Simulation summary

compound & symmetry & method & result \\
\hline
monoclinic LiSbSiO4 & P21 & r²SCAN+U & ρ_calc 3.85 g/cm3; decomposition energy (negative if stable) 54 meV/atom \\
triclinic Rb2Li2SnO4 & P-1 & r2SCAN & ρ_calc 4.16 g/cm3; decomposition energy (negative if stable) 27 meV/atom; crystal binding energy relative to isolated atoms 3.96 eV per atom \\
orthorhombic KB2F7 & P212121 & r2SCAN & ρ_calc 2.37 g/cm3; decomposition energy (negative if stable) 9 meV/atom; crystal binding energy relative to isolated atoms 5.08 eV per atom \\
monoclinic caesium diuranate (Cs2U2O7) & C2/m & r2SCAN & ρ_calc 6.48 g/cm3; crystal binding energy relative to isolated atoms 5.96 eV per atom \\